Calculated properties

Sc2W3Si4 (P21/c)
functional: r²SCAN
ρλ product along the least favorable axis: 50.5 ×10⁻¹⁶ Ω m²

La₄ZnGaO (Cmcm)
functional: r²SCAN
ρλ product along the least favorable axis: 28.9 ×10⁻¹⁶ Ω m²

PdAu₂Sn₄ (C2/m)
functional: r²SCAN
ρλ product along the least favorable axis: 22.0 ×10⁻¹⁶ Ω m²

MgZn₆Al₂ (Immm)
functional: r²SCAN
ρλ product along the least favorable axis: 11.2 ×10⁻¹⁶ Ω m²

Nb₂Fe₃Ge (R3̄m)
functional: r²SCAN
ρλ product along the least favorable axis: 15.9 ×10⁻¹⁶ Ω m²

Sc₆Zn₂Ga (Immm)
functional: r²SCAN
ρλ product along the least favorable axis: 45.1 ×10⁻¹⁶ Ω m²

Ca2NiRhZn (Imm2)
functional: r²SCAN
ρλ product along the least favorable axis: 22.7 ×10⁻¹⁶ Ω m²

Ba2RhPt3As4 (P-4m2)
functional: r²SCAN
ρλ product along the least favorable axis: 87.6 ×10⁻¹⁶ Ω m²

MgIrB (P6₂22)
functional: r²SCAN
ρλ product along the least favorable axis: 40.2 ×10⁻¹⁶ Ω m²

La₃Ag₂Ga₃ (Cmcm)
functional: r²SCAN
ρλ product along the least favorable axis: 32.1 ×10⁻¹⁶ Ω m²

ScTiAl₆ (P6̄m2)
functional: r²SCAN
ρλ product along the least favorable axis: 23.5 ×10⁻¹⁶ Ω m²

CaNi5 (Imma)
functional: r²SCAN
ρλ product along the least favorable axis: 12.4 ×10⁻¹⁶ Ω m²
transport spin polarization: 19 %

Sr₃Ag (Cmcm)
functional: r²SCAN
ρλ product along the least favorable axis: 28.0 ×10⁻¹⁶ Ω m²
transport spin polarization: 17 %

YNi₅B₂ (Immm)
functional: r²SCAN
ρλ product along the least favorable axis: 15.9 ×10⁻¹⁶ Ω m²

Tb₂Mg (I4/mmm)
functional: r²SCAN
ρλ product along the least favorable axis: 25.3 ×10⁻¹⁶ Ω m²
transport spin polarization: -13 %

Pt₅P₂ (C2/c)
functional: r²SCAN
ρλ product along the least favorable axis: 23.6 ×10⁻¹⁶ Ω m²